RaThN2 (space group P6_3/mmc, #194), neutral Th vacancy (V_Th), supercell size: 32 atoms, reference: pure elements by r2SCAN => formation energy 10.20 eV
Hf3VFe8 (space group R3m), neutral Hf vacancy (next to 12 Fe, 1 Hf and 3 V), 36-atom cell, from the pure elements by PET-OMat-S (machine-learned potential) => formation energy 3.21 eV
HfPtNiZn (space group F-43m, #216) by LDA => DOS within ~0.4 eV of E_F 0.573 states/eV per atom
SrHN (space group Pnma, #62) by r2SCAN+D4 (remark: doubtful: it includes the strain energy of another functional's geometry) => E_f -0.88 eV atom⁻¹
Hf3Co4Si4 (space group Immm), neutral Si-on-Co antisite, 33-atom cell, from the pure elements by r2SCAN (remark: doubtful: it includes the strain energy of another functional's geometry) => formation energy 0.56 eV
Co, (0001)-oriented film, ~10 Å thick, outermost Co replaced by Ir by HISS => theoretical bandgap 0.00 eV
Rb5AgAs2(11-20) (space group R-3m, #166), 8.9 Å thick film by r2SCAN+rVV10+SOC => E_surf 0.44 J m-2
Rh3Pt (space group I4/mmm, #139), neutral interstitial O (O_i), supercell of 32 atoms, under platinum-rich conditions by r2SCAN+D3(BJ) => formation energy 1.54 eV
Sn4PtS8Se2 (space group P3m1, #156) by PET-MAD-S 1.6+D3(BJ) (machine-learned potential) => isotropic shear modulus μ (Hill approximation) 24.17 GPa, E_VRH 60.94 GPa, second-order elastic constant C11 132.4 GPa, second-order elastic constant C12 45.13 GPa, second-order elastic constant C13 16.81 GPa, second-order elastic constant C33 38.74 GPa
MgZnS2 (space group Pnma, #62) by PET-OMat-S (machine-learned potential) => E_f -1.04 eV atom⁻¹
WMoGe2 (space group P-6m2, #187) by r2SCAN => a-axis length 3.208 angstrom, c lattice constant 7.108 angstrom, mass density 11.14 g/cm3, average nearest-neighbor distance 2.562 angstrom, minimum distance between any two atoms 2.557 angstrom
Zr3AlC (space group Cmcm, #63), neutral C self-interstitial (C_i), supercell size: 30 atoms, reference: pure elements by PBEsol => formation energy -0.29 eV
Sn3Ge4SeTe6 (space group Cm, #8) by PBEsol => a-axis length 7.344 angstrom, unit-cell parameter b 4.240 angstrom, c lattice constant 24.93 angstrom
Hf3ZrCo4Ni4In4 (space group P-43m) by HSE06 => total magnetic moment per atom 0.50 μ_B/atom
Sr2Ni3(100) (space group Immm, #71), 8.4 Å thick film by LDA => DOS within ~0.2 eV of E_F 1.180 states/eV per atom
HgGeSe(110) (space group Pmn2_1, #31), 13.3 Å thick film by LDA => ionization potential 4.83 eV
parkerite-type Ni3Bi2Se2, Al on the Ni site (Al_Ni) (site 1 of 3), 1 out of 12 by HSE06 => energy of substitution 0.75 eV
Hf6MnZn5 (space group Immm, #71) by SevenNet-l3i5 (machine-learned potential) => average volume per atom 17.7 Å3/atom
KPdH (space group Cmcm, #63) by HSE06 => E_f -0.36 eV atom⁻¹
TiCo2Al3(110) (space group P4/mmm, #123), 4.0 Å thick film by r2SCAN => DOS within ~0.2 eV of E_F 0.591 states/eV per atom, highest spin magnetic moment among all atomic sites 1.307 μ_B
Sr5InGa5 (space group P-6m2, #187) by vdW-DF2 => DOS within ~0.4 eV of E_F 0.565 states/eV per atom
La2Rh3PtP4 (space group C222, #21), neutral interstitial C (C_i), supercell size: 30 atoms, reference: pure elements by vdW-DF2 (remark: doubtful: it includes the strain energy of another functional's geometry) => formation energy 2.80 eV
Ba2Au5Ag5 (space group Pmmm, #47), neutral Ba vacancy (V_Ba) (next to 12 Ag and 6 Au), 24-atom simulation cell by HSE06 => DOS within ~0.4 eV of E_F 0.275 states/eV per atom
FePtCu2 (space group P4mm, #99) by MACE-MPA-0 (machine-learned potential) => average volume per atom 13.2 Å3/atom
Ga4NPAs2 (space group Amm2), Te substituting for As, 1 in 8 by HSE06 (remark: doubtful: it includes the strain energy of another functional's geometry) => energy of substitution 0.41 eV
SnSi3C2Ge2 (space group P3m1, #156), neutral Si vacancy (V_Si) (site 6 of 6), supercell size: 48 atoms, reference: pure elements by HSE06 (remark: doubtful: it includes the strain energy of another functional's geometry) => formation energy 2.06 eV
NiNbP2 (space group P6_3/mmc, #194) by r2SCAN => DOS within ~0.2 eV of E_F 0.405 states/eV per atom
LaYCo2 (space group Amm2, #38) by PBEsol => DOS within ~0.2 eV of E_F 0.811 states/eV per atom, ⟨v_F⟩ 1.669 10⁵ m/s, isotropic shear modulus μ (Hill approximation) 20.13 GPa, E_VRH 54.31 GPa, Poisson's ratio (Hill) 0.349, longitudinal acoustic velocity (polycrystalline average) 3.489 km s⁻¹
ScCuOS (space group P4/nmm, #129) by HISS => conduction-band effective mass 0.49 mₑ
Co5Ga6(001) (space group Immm, #71), 6.0 Å thick film by HSE06 => work function Φ 4.70 eV
Y4SiSb2 (space group I-42d), Pb substituting for Sb, 1 in 8 by PBEsol => energy of substitution 1.14 eV
TiCo3 (space group R-3m, #166) by BEEF-vdW => DOS within ~0.4 eV of E_F 1.236 states/eV per atom, spin polarization near the Fermi level -61.70 %, highest spin magnetic moment among all atomic sites 1.185 μ_B